First-principles data

- tetragonal MnF2 (manganese fluoride) [P4/nbm]: PBEsol mean electron effective mass 0.54 electron masses
- monoclinic intermetallic CoNi2 [C2/m], -3% strain along [010], no Poisson relaxation: PBEsol (remark: doubtful) energy relative to the unstrained cell 10.41 meV/atom
- tetragonal Sr2ErPt4Si3 (strontium erbium platinum silicide) [P-4m2]: PBEsol net magnetic moment 0.27 μB per atom
- W2MoSe6 [P-6m2], at 1.5 GPa: optB88-vdW hole mass (harmonic mean over directions) 0.896 m_e
- ThPb [R-3m]: WC (remark: doubtful: it includes the strain energy of another functional's geometry) energy relative to the P4/mmm structure 97.07 meV/atom
- hexagonal ordered Hf0.5Zr0.5 [P-6m2], under biaxial strain of +2% in the (0001) plane: LDA (remark: without LO-TO splitting) highest zone-center phonon frequency 147 cm⁻¹
- trigonal Sr3HfMn2O9 (strontium hafnium manganese oxide) [P-3m1]: PBEsol+SOC largest spin moment on one atom 2.554 μB, largest orbital moment on one atom, in size 0.025 μB
- Sn2Te [P63/mmc]: r2SCAN bulk modulus 48 GPa
- U2PN2 [I4/mmm]: HSE06 formation energy -1.40 eV per atom
- orthorhombic intermetallic Nb8Co3Cu [C222]: PET-OMat-S (machine-learned potential) bulk modulus 190 GPa
- Ca2MnO4 [I4/mmm]: r2SCAN (remark: not the ground state) net magnetic moment 0.43 μB per atom
- trigonal Y3PSb2 [P-3m1]: PET-OMAD-S (machine-learned potential) volume 26.2 Å³ per atom
- tetragonal YMn2C2 (yttrium manganese carbide) [I4/mmm], FM spin arrangement: r2SCAN (remark: doubtful: it relaxed to a cell whose proportions differ from the given one's by over 8%) density of states within about 0.4 eV of the Fermi level 0.452 states/eV per atom, spin polarisation near the Fermi level -27.31 %, largest spin moment on one atom 1.756 μB
- orthorhombic Ag2GeSSe2 [Cmc2_1], under biaxial strain of +2.4% in the (001) plane: r2SCAN energy relative to the unstrained cell 6.101 meV/atom, mean in-plane stress, positive in tension 1.656 GPa
- CaBi2HfO6 [R3]: HSE06 computed band gap 4.39 eV
- tetragonal SrLiSeF [P4/nmm]: r2SCAN-L volume 18.9 Å³ per atom
- tetragonal Cr3Co4Si (chromium cobalt silicide) [I4/mmm]: PBEsol density of states within about 0.2 eV of the Fermi level 0.790 states/eV per atom, spin polarisation near the Fermi level 82.74 %, largest spin moment on one atom 1.914 μB, magnetocrystalline anisotropy (positive for an easy axis) -0.004 meV/atom, magnetocrystalline anisotropy per volume (positive for an easy axis) -0.065 MJ/m³, orbital moment of the most magnetic element -0.005 μB
- LaInHgS3 [Cmcm]: r2SCAN hole mass (harmonic mean over directions) 0.495 m_e
- rock-salt BaS, under biaxial strain of +2.4% in the (111) plane: LDA computed band gap 1.81 eV [experimental value: unstrained BaS (Fm-3m): band gap 3.78 eV]
- hexagonal Ti2Co3Ge (titanium cobalt germanide) [P6_3/mmc]: PBEsol bulk modulus 213 GPa
- AuRhO2 [R-3m], +1.8% shear strain between [1-100] and [0001]: PBEsol median energy of the optical transitions 2.659 eV, energy relative to the unstrained cell 0.419 meV/atom, shear stress 0.583 GPa
- Pu2C3-type Y2C3, uniaxial strain ∥ [110]: -2%: r2SCAN density 5.090 g/cm³, mean distance to the nearest neighbour 1.787 Å, longest distance from Y to its first shell of neighbours 3.089 Å, mean transverse strain 0.829 % [experimental value: Y2C3 (Pu2C3 type, I-43d): density 5.09 g/cm³ (X-ray density; prepared at 70 kbar, 1300 C, X-ray diffraction)]
- rhombohedral intermetallic Sc2Pd4ZnIn [R-3m], under biaxial strain of +1.5% in the (11-20) plane: vdW-DF-cx density of states within about 0.2 eV of the Fermi level 0.548 states/eV per atom
- orthorhombic Pb4SSe2Te [Fmmm]: MN12-SX computed band gap 0.94 eV